Computed values

LAK on r2SCAN geometries gives an O atom (bonded to 1 In and 2 Ga at 1.86 to 2.08 Å) in amorphous In-Ga-O with In:Ga = 1:2 (quenched structure 5, no defects) (remark: such values missed their lab check; a learned potential made the glass) a ¹⁷O quadrupolar coupling constant C_Q of 3.49 MHz.
r2SCAN gives polar orthorhombic (Pca21) ZrO2 with Sc on 12.5% of the cation sites and W on 6.25% of the cation sites (stress-free, one quasi-random Zr26Sc4W2O64 cell, uniform polarization reversal through the tetragonal structure) (remark: not checked against measurements) an energy barrier to polarisation reversal, ΔEb of 19.5 meV per formula unit, an energy difference between the reversed and initial states at fixed dopant positions of 0.6 meV per formula unit and a c-axis spontaneous polarization, half the polarization change on switching of 47.3 μC/cm².